{"formula": "tetragonal TiTa₂Au", "sg": "P4mm", "xc": "r2SCAN meta-GGA", "spectral width of the hyperbolic regime [eV]": 0.00, "mean imaginary dielectric constant ε₂ due to interband transitions at wavelengths of 800 to 2500 nm": 45}
{"formula": "monoclinic Zn₂Sn₂Sb₃P", "sg": "C2", "xc": "r2SCAN+rVV10", "m_e* [mₑ]": 0.12}